{"formula": "Y2O2BrCl", "sg": "P4mm", "xc": "HSE06+D3", "E_f [eV per atom]": -3.29}
{"formula": "Sn2OIF", "sg": "Cmme", "xc": "r²SCAN+rVV10", "largest principal effective mass of holes [mₑ]": 2.00, "splitting between the top two valence bands at the VBM [eV]": 0.16, "smallest vertical gap to the next band up among states near the conduction band edge [eV]": 0.02, "smallest separation ΔE_min to the next band for near-edge hole states [eV]": 0.00}
{"formula": "ZnS", "sg": "P42/mnm", "xc": "r²SCAN+rVV10", "E_f [eV per atom]": -0.92, "experimental value": "ZnS (phase not stated): formation enthalpy = -48.5 kcal/mol (298 K)"}
{"formula": "Sr2O(O2)", "sg": "C2/m", "case": "(1 0 -1) slab", "xc": "r²SCAN+rVV10", "surface energy σ [J/m2]": 0.49}
{"formula": "CaScPd2", "sg": "Fm-3m", "xc": "r²SCAN+rVV10", "volume per atom [A^3/atom]": 19.1}
{"formula": "Sr4Al6O12Te sodalite", "xc": "r2SCAN meta-GGA", "magnetization M [μB per atom]": 0.00}
{"formula": "CuAlI4", "sg": "I-4", "xc": "r²SCAN+rVV10", "E_f [eV per atom]": -0.58}
{"formula": "AFI-type SiO2 at 250 K and 1 bar", "case": "10% CF4 in N2", "xc": "PBE-D4", "gas selectivity": 45.2}
{"formula": "GaP doped with Be to 2×10¹³ cm⁻³ at a strain of +0.55%", "xc": "effective-mass theory with HSE06 parameters and dopant level", "dopant binding energy E_B [meV]": 45.1, "rms radial extent [nm]": 2.48}
{"formula": "HgTh2N2", "sg": "I4/mmm", "xc": "r2SCAN meta-GGA", "density [g/cm^3]": 10.59, "decomposition energy (negative if stable) [meV/atom]": -34, "cohesive energy E_c [eV per atom]": 5.90, "total density of states (TDOS) at E_F [per eV per atom]": 0.32}
{"formula": "CoGa3", "sg": "Cmcm", "xc": "r2SCAN meta-GGA", "magnetization M [μB per atom]": 0.00}
{"formula": "SrMgOsO6", "sg": "P-31c", "xc": "r²SCAN+rVV10", "volume per atom [A^3/atom]": 13.5}